First-principles data

PET-OMat-S (machine-learned potential) predicts that Hf2Si3N5 (I4/mmm, tetragonal) has an average volume per atom of 10 Å^3/atom.
DFT-PBE gives SrTaNb2O6 (Amm2) an average volume per atom of 13 Å^3/atom.
DFT-PBE predicts that Sn3GeSi2N8 (Pm, monoclinic) (+1% (001) biaxial strain) has an average volume per atom of 14 Å^3/atom.
DFT-PBE predicts that Ti4NbN5 (C2/m, monoclinic) has an average volume per atom of 10 Å^3/atom.
PET-OMat-S (machine-learned potential) predicts that PdNiGeSi (P21/m, monoclinic) has an average volume per atom of 14 Å^3/atom.
SevenNet-0 (machine-learned potential) gives Li2NbBiO6 (R3, rhombohedral) an average volume per atom of 12 Å^3/atom.
DFT-PBE predicts that Cs2AuAsF6 (Fm-3m) has an average volume per atom of 20 Å^3/atom.
SevenNet-0 (machine-learned potential) gives NbVZn6 (P4/mmm, tetragonal) an average volume per atom of 15 Å^3/atom.